r2SCAN+rVV10 run on t-phase Hf₀.₅Zr₀.₅O₂ (space group P42/nmc) with 6.25 cation% Ce, coherent with the (111) plane of the polar phase at +3% biaxial strain, in its own most stable orientation, one SQS supercell (Hf₁₅Zr₁₅Ce₂O₆₄) (remark: the tetragonal cell is distorted, and is tetragonal only on average) finished: mean Bader charge of Ce = 2.42 e, mean Bader charge of Hf = 2.73 e, mean Bader charge of Zr = 2.69 e, mean Bader charge of O = -1.35 e
r2SCAN+rVV10 run on tetragonal (P42/nmc) ZrO₂ with Ce on 6.25% of the cation sites, the dopants occupying adjacent cation planes in turn, normal to the b axis of the polar phase, relaxed lattice, Zr₃₀Ce₂O₆₄ simulation cell finished: mean Bader charge of Ce = 2.42 e, mean Bader charge of Zr = 2.70 e, mean Bader charge of O = -1.34 e
r2SCAN+rVV10 run on polar orthorhombic (Pca21) ZrO2 with Ce on 12.5% of the cation sites, (001) film at -2% biaxial strain, one quasi-random Zr28Ce4O64 cell finished: mean Bader charge of Ce = 2.41 e, mean Bader charge of Zr = 2.69 e, mean Bader charge of O = -1.33 e
r2SCAN+rVV10 run on polar o-phase HfO₂ with Ce replacing 6.25% of the cations plane by plane, in adjacent cation planes normal to its b axis, relaxed lattice, Hf₃₀Ce₂O₆₄ simulation cell finished: mean Bader charge of Ce = 2.42 e, mean Bader charge of Hf = 2.73 e, mean Bader charge of O = -1.36 e